DFT results

We ran r2SCAN on BeZn3S4 in P-43m (at 600 K) and found that its phonon frequency at 50% of cumulative κ_lat (grain size 100 nm) is 74 1/cm and its phonon frequency at 90% of cumulative κ_lat (grain size 100 nm) is 125 1/cm.
We ran r2SCAN on InCuGeS4 in I-4 (at 600 K) and found that its phonon frequency at 50% of cumulative κ_lat (grain size 100 nm) is 46 1/cm and its phonon frequency at 90% of cumulative κ_lat (grain size 100 nm) is 67 1/cm.
When Ni4YAs2 in P42/mnm is calculated with r2SCAN, the direction-averaged coefficient of linear thermal expansion (CLTE) at room temperature is 12.6 ppm/K, the mean coefficient of linear thermal expansion from 300 to 1000 K is 13.3 ppm/K, the mean linear CTE at room temperature (full QHA) is 13.5 ppm/K, the electronic component αe of the coefficient of thermal expansion is 0.2 ppm/K, the thermodynamic Gruneisen parameter (300 K) is 2.05 and the thermal pressure coefficient γV at room temperature is 5.8 MPa/K.
We ran r2SCAN+U on beryllium chromite in Pnma (at 300 K) and found that its lattice thermal conductivity (kL) is 48 W m-1 K-1, its lattice thermal conductivity κl in the absence of isotopic disorder is 48 W m-1 K-1, its lattice thermal conductivity κL for 100 nm grains is 20 W m-1 K-1, its phonon thermal diffusivity is 16 mm²/s, its constant-volume volumetric heat capacity ρc_v is 2.96 MJ/(m³ K) and its mode-heat-capacity-weighted average anharmonic linewidth as a percentage of frequency is 0.41.
When manganese fluorotitanate in Fm-3m is calculated with r2SCAN+U (remark: has imaginary modes; without LO-TO splitting), the maximum zone-center phonon frequency (no LO-TO splitting) is 650 1/cm.
When diiron carbide in Pnnm is calculated with r2SCAN (remark: without LO-TO splitting), the maximum zone-center phonon frequency (no LO-TO splitting) is 674 1/cm.
We ran r2SCAN on BaSr2RhO5 in Immm and found that its per-axis rms displacement of Ba atoms from equilibrium at 298 K is 0.093 Å, its per-axis rms displacement of Sr atoms from equilibrium at 298 K is 0.072 Å, its per-axis rms displacement of Rh atoms from equilibrium at 298 K is 0.056 Å and its per-axis rms displacement of O atoms from equilibrium at 298 K is 0.092 Å.
We ran r2SCAN+U on PdCoAgO4 in Imma and found that its highest lattice vibrational frequency is 650 1/cm, its highest longitudinal-optic mode frequency at the Brillouin zone centre is 649 1/cm, its phonon band center is 383 1/cm, its Debye temperature ΘD based on the mean phonon frequency ⟨ω⟩ is 734 K, its largest phonon DOS gap is 0 1/cm and its zero-point energy (ZPE) is 71.2 meV atom⁻¹.
We ran HSE06+SOC on p-type transport in GaBaAsO in P63mc and found that its Seebeck coefficient at 600 K and a carrier concentration of 1e+18 cm⁻³ is 527 μV K⁻¹, its Seebeck coefficient at 600 K and a carrier concentration of 1e+19 cm⁻³ is 334 μV K⁻¹, its Seebeck coefficient at 600 K and a carrier concentration of 1e+20 cm⁻³ is 175 μV K⁻¹ and its Seebeck coefficient at 600 K and a carrier concentration of 1e+21 cm⁻³ is 77 μV K⁻¹.
We ran r2SCAN+SOC on SnHfS3 in Pnma (remark: The undoped crystal's own electrons and holes change the coefficient by 10 μV/K or more up to 10¹⁸ per cm³ at 900 K, and the second set's often at heavier doping and lower temperature too. Those values hang on the gap, and on giving electrons and holes the same relaxation time. r2SCAN usually makes a gap too narrow. HSE06 gives these bands a gap of 1.67 eV) and found that its intrinsic Seebeck coefficient at 600 K with DOS scattering is 223 μV K⁻¹ and its intrinsic Seebeck coefficient at 900 K with DOS scattering is 20 μV K⁻¹.
When Be3ZnO4 in I-42m is calculated with r2SCAN, the cell volume per atom is 7.9 Å^3/atom.
We ran HSE06 on cerium scandate in Pnma and found that its electronic part of the relative permittivity (εel) is 4.43, its RI is 2.10, its Δn is 0.013, its optical reflectivity at photon energies below Eg is 0.127 and its clamped-ion polarisability is 8.37 Å³ per formula unit.